DFT results

Compound; Space group; Functional; Imaginary dielectric function ε_2 (interband only) at 3 eV; Imaginary dielectric function ε_2 (interband only) at 5 eV
intermetallic SrGa2Sn4; Cmmm, #65; r2SCAN; 14; 4.9
nickel platinum silicide (Ni3Pt4Si); I4/mmm, #139; r2SCAN; 15; 6.0